intermetallic Hf3Co2Au in P4/mmm, 197Au Mössbauer spectrum | DFT-r2SCAN | electric quadrupole splitting at the gold nucleus -0.99 mm/s | EFG V_zz (Au) -9.33 ×10²¹ V/m² | electric field gradient asymmetry η at the gold nucleus 0.00
trigonal SiO2(01-11) on a tetragonal AgTaF6(102) substrate | r2SCAN+rVV10 | work of separation per unit area 1.20 J/m2 | interface dipole barrier -1.18 eV
Rb2CmF6 in P-62m | r2SCAN shifted to the HSE06 gap | refractive index at 589 nm 1.40
intermetallic V3Cr2Pd in P4/mmm | r2SCAN + spin-orbit coupling | m_L(Cr) with spins along the c direction -0.005 μ_B | orbital moment per Cr atom (M ∥ a) -0.005 μ_B | orbital moment per Pd atom (M ∥ a) -0.002 μ_B
intermetallic SrCaPb in Pnma | DFT-r2SCAN | effective mass of the electron polaron 0.27 m₀ | m* (hole polaron) 0.34 m₀
HfGeSe3 in Pnma | r2SCAN+rVV10 and r2SCAN | effective mass of the electron polaron 0.88 m₀
Ca2IrGa7 in P-4m2 | DFT-r2SCAN | abs(C_Q) for Ir 403 MHz | highest-frequency Ir NQR line 202 MHz
silver manganese platinum oxide AgMnPtO6 in C2/c | DFT-r2SCAN | calculated band gap E_g 0.00 eV
cubic SiC2N4(100) on a cubic SrS(100) substrate | r2SCAN+rVV10 | work of separation per unit area 0.35 J/m2
intermetallic BaCaAu2Ga2 in P-3m1 | DFT-r2SCAN | EFG V_zz (Au) 24.7 ×10²¹ V/m² | electric field gradient asymmetry η at the gold nucleus 0.00 | abs(C_Q) for Au 327 MHz | highest-frequency Au NQR line 163 MHz
intermetallic Ti3AuIn2 in P4/mmm, 197Au Mössbauer spectrum | DFT-r2SCAN | electric quadrupole splitting at the gold nucleus -2.62 mm/s | EFG V_zz (Au) -24.7 ×10²¹ V/m² | electric field gradient asymmetry η at the gold nucleus 0.00
AcIrAsO in P4/nmm, 193Ir Mössbauer spectrum | DFT-r2SCAN | electric quadrupole splitting at the iridium nucleus -0.16 mm/s | EFG V_zz (Ir) -1.06 ×10²¹ V/m² | electric field gradient asymmetry η at the iridium nucleus 0.00
EuAu2Ge2 in I4/mmm | DFT-r2SCAN | abs(C_Q) for Au 67.6 MHz | highest-frequency Au NQR line 33.8 MHz
intermetallic ZrRhAu in I4mm, 197Au Mössbauer spectrum | DFT-r2SCAN | electric quadrupole splitting at the gold nucleus -2.52 mm/s | EFG V_zz (Au) -23.8 ×10²¹ V/m² | electric field gradient asymmetry η at the gold nucleus 0.00
intermetallic La2CoPd in Amm2 | r2SCAN + spin-orbit coupling | magnetocrystalline anisotropy K 0.12 MJ/m³ | magnetic anisotropy energy (MAE) 0.073 meV per magnetic atom
intermetallic CoNi8Ir2 in C2/m | DFT-r2SCAN | abs(C_Q) for Ir 51.2 MHz | highest-frequency Ir NQR line 29.0 MHz